cubic Al2Sc (Fd-3m, No. 227), point defect Al_{Sc} / r2SCAN + defect scattering theory (remark: not checked against measurements) / residual resistivity per atomic percent in the dilute limit 17.1 μΩ cm per at.%
a free-standing (-111) film of 5 cation layers cut from monoclinic (P21/c) ZrO2, with 3 NH3 taken up on each face per 44 Å² cell / r2SCAN+rVV10 (remark: not checked against measurements) / average bond length of 4-fold coordinated surface O 2.19 angstrom / average net atomic charge (Bader) of surface oxygen with 4 cation neighbors -1.36 e / mean surface M–(μ_1-OH) distance 2.15 angstrom / mean net Bader charge of OH attached to 1 cation at the surface -0.73 e
InGaZnO4 (amorphous, low density, 4.75 g/cm³), O atom (neighbours Zn at 1.89 Å (which has 3 O), Zn at 1.96 Å (4 O), In at 2.08 Å (3 O); 4.04 Å from the defect) at an O vacancy (charge +1; the missing O was bonded to 2 In and 1 Zn; nearest metals In at 2.1 Å, Zn at 2.5 Å, In at 2.5 Å, Ga at 3.1 Å and Ga at 3.6 Å) / DFT (r2SCAN) (remark: a learned potential made the glass; this form is never the stable one in HSE06) / s-orbital spin population in the atom's PAW sphere 0.006 electrons / np↑ − np↓ within the atomic PAW sphere 0.058 electrons
OSG (SiCOH) with two methyl groups per three Si atoms (modeled as Si27C18O45H54), reaction Si-CH3 + HBr → Si-Br + CH4 of one molecule with one Si-CH3 bond, one representative site, d(Si–C) = 1.84 Å, attacked Si bound to 3 O + 1 C, leaving C to 3 H + 1 Si, ∠Si–C–X = 110°, 112°, 112° / rev-vdW-DF2 on r2SCAN+rVV10 geometries (remark: not checked against measurements; the glass is a bond-switching model) / E(pre-reaction complex) − E(empty glass) − E(free molecule) -0.36 eV
an O vacancy near the interface of Hf0.5Zr0.5O2/SiO2 on Si(001), 1.8 Å into the amorphous Hf0.5Zr0.5O2 from interface 3, the second interface of SiO2 with Hf0.5Zr0.5O2, at a site bonded to 1 Hf + 1 Si / TASK (remark: one site in one model; shallow levels aren't counted) / thermodynamically stable charge state across the entire band gap of Si 0.00 e
single gas-phase pair of neutral H and In atoms, lowest-energy spin-unrestricted solution found / scalar-relativistic r2SCAN / net number of unpaired spins at a separation of 0.25 Å 2 / net number of unpaired spins at a separation of 0.3 Å 2 / net number of unpaired spins at a separation of 0.35 Å 2 / net number of unpaired spins at a separation of 0.4 Å 2 / net number of unpaired spins at a separation of 0.45 Å 2 / net number of unpaired spins at a separation of 0.5 Å 2
clean Si(001)-2×1, reaction SiH3CH3(g) → SiH2CH3* + H* (dissociative adsorption) at facing atoms of two dimer rows (bare Si and bare Si), 2.36 nm² cell / RPBE//r2SCAN+rVV10 (remark: not checked against measurements) / pre-reaction adsorption energy, negative when bound 0.08 eV
5-layer WS2 slab with the stacking sequence AbA-BaB-AcA-CbC-BcB, stacking sequence read from the bottom up, capital letters denote anions / DFT (LDA) (remark: not checked against measurements) / electrostatic potential offset of layer 2 relative to layer 1 (averaged over each layer's atoms, layers labelled from the bottom) 12.3 mV / electrostatic potential offset of layer 3 relative to layer 2 (averaged over each layer's atoms, layers labelled from the bottom) -78.0 mV / electrostatic potential offset of layer 4 relative to layer 3 (averaged over each layer's atoms, layers labelled from the bottom) -79.1 mV / electrostatic potential offset of layer 5 relative to layer 4 (averaged over each layer's atoms, layers labelled from the bottom) -13.1 mV
normal Si-O bond near the interface of a-La2O3 on a-SiO2, 2.7 Å into the amorphous SiO2 from interface 1, total charge 0, reaction: Si-O + H2O → Si-OH + H-O / DFT (r2SCAN) (remark: one path at one site in one model; more than one step, with one saddle converged; not checked against measurements) / Ea (forward) 0.10 eV / barrier height for the reverse reaction 1.69 eV
tetragonal Ti2Rh (I4/mmm, No. 139) / RPBE (remark: not checked against measurements) / ballistic-limit conductance per cross-sectional area, current crossing the (001) plane 0.404 ×10¹⁵ S/m² / ballistic-limit conductance per cross-sectional area, current crossing the (100) plane 0.571 ×10¹⁵ S/m² / ballistic-limit conductance per cross-sectional area, current crossing the (110) plane 0.497 ×10¹⁵ S/m² / ballistic-limit conductance per cross-sectional area, current crossing the (101) plane 0.552 ×10¹⁵ S/m² / ballistic-limit conductance per cross-sectional area, current crossing the (111) plane 0.501 ×10¹⁵ S/m² / mean ballistic G/A, averaged over all planes 0.492 ×10¹⁵ S/m²
dissociative electron capture by gaseous SF5Cl to give SF5⁻ and atomic chlorine / ωB97M-V//ωB97X-D3(BJ) (remark: not checked against measurements) / reaction threshold energy from thermochemistry at 0 K -1.61 eV
bare MgO(100), etch step *Mg + *OH + HF(g) → *Mg-F + H2O(g) (HF turning OH into H2O; once the site has reacted with 1 HF), 1.41 nm² cell / HSE06-D3(BJ)//r2SCAN+rVV10 / calculated Eg of the thin slab before reaction, surface states included 4.92 eV / slab HOMO energy vs. vacuum before the reaction step -6.66 eV / energy of the lowest unoccupied state of the initial slab, referenced to vacuum -1.74 eV / calculated HOMO–LUMO gap of the thin slab after the step (including surface states, any gaseous product removed) 4.92 eV / top of the slab's occupied states relative to vacuum at the end of the step, with any evolved gas removed -6.53 eV / lowest unoccupied energy level of the slab relative to vacuum after the reaction step and removal of any gaseous product -1.61 eV
zinc-blende-type AlN alloyed with Zn and W at cation fractions of 6.25% and 2.08%, respectively, stress-free, Al44Zn3WN48 SQS supercell, one configuration / HSE06 on r2SCAN+rVV10 geometries (remark: this method missed its lab check) / calculated bandgap energy (counting any defect levels) 3.05 eV
dissociative electron ionisation of an isolated MoF5(OH) molecule into MoF5⁺, neutral OH and 2 outgoing electrons / r2SCAN-D4//ωB97X-D3(BJ) (remark: not checked against measurements) / reaction threshold energy from thermochemistry at 0 K 12.84 eV
adlayer of chd on Ru(0001), 1.59 nm² cell, chd: 1,3-cyclohexadiene / rev-vdW-DF2 (remark: not checked against measurements; lies above a mixture of thinner and denser layers in rev-vdW-DF2) / mean adsorption energy (per adsorbate, negative for favorable adsorption) at a surface density of 3.1 nm⁻² -1.62 eV
the gas-phase ion-pair formation e⁻ + InH2Cl → InH2⁺ + Cl⁻ + e⁻ / ωB97M-V//ωB97X-D3(BJ) (remark: not checked against measurements) / reaction threshold energy from thermochemistry at 0 K 7.29 eV
the Σ57 (871)[-111] symmetric tilt grain boundary in fcc Cu / DFT (r2SCAN) (remark: a lower structure may exist; may depend on the cell's size) / distance from the centre of the largest interstitial void to the nearest atomic nucleus 1.93 angstrom
polar orthorhombic Hf0.5Zr0.5O2 (space group 29) with cation-site La at 6.25% and compensating O vacancies on 1.56% of the O sublattice, (111) film, -2% biaxial strain, Hf15Zr15La2O63 SQS cell, homogeneous polarization switching via Pbcm with O crossing the cation planes / HSE06 on r2SCAN+rVV10 geometries (remark: not checked against measurements) / ferroelectric switching barrier 152.0 meV per formula unit
the gas-phase dissociation C6F14⁺ → n-C4F9 + C2F5⁺, parent molecule: perfluorohexane / ωB97M-V//ωB97X-D3(BJ) (remark: not checked against measurements) / D(0 K) 1.17 eV
fluorine-passivated β-Ga2O3(010) with 11.6 fluorine atoms per nm², reaction Ga* + 3 F* + 2 NH3(g) → Ga vacancy + GaF3(NH3)2(g) at a top Ga atom (originally bonded to 3 F and 2 O), surface unit cell of 1.37 nm² / ωB97M-V//r2SCAN+rVV10 (remark: not checked against measurements; the surface is metastable, as it has a lower form) / overall ΔE per removed atom 2.29 eV
clean Cu2O(111), ordered monolayer of the alcohol C10H5F17O (R-OH → RO* + H*, R = 1H,1H,2H,2H-perfluorodecyl, H* on a surface anion), molecules packed at 1.61 per nm², 1 to a cell / optB88-vdW on rev-vdW-DF2 geometries (remark: not checked against measurements; a non-stoichiometric surface may be more stable; protons moved, so the layer isn't quite the equation's product; includes a rearrangement of the surface; the reference surface relaxed to a lower form) / energy change per molecule on reaction of the gas with the uncoated surface (negative if energy is released) -2.24 eV
an extra Cu atom in amorphous Ta2O5, charge +1, mean over cells / DFT (r2SCAN) (remark: a learned potential made the glass) / Cu Bader charge, transition-state configuration of migration 0.80 e / total spin moment at the transition state (TS) of the hop 0 μB / minimum Cu–neighbour separation at the saddle point of the migration path 1.93 angstrom / elastic strain energy of the glass network at the migration transition state 0.55 eV
surface reaction RhCl(CO)2* → Rh(CO)2* + Cl* on the Si-terminated MnP-type RhSi(011) surface (axes b < a < c) / RPBE//rev-vdW-DF2 (remark: it probably has a faster way to split) / reaction barrier measured from the adsorbed reactant 0.06 eV / Ea,app (from the gas-phase reactant) -1.94 eV
cristobalite-like germanium(IV) selenide (I-42d, No. 122), point defect P_{Se} / DD-RSH-CAM (remark: this method missed its lab check on levels) / emission linewidth at 300 K for electron capture by the 0 charge state 0.32 eV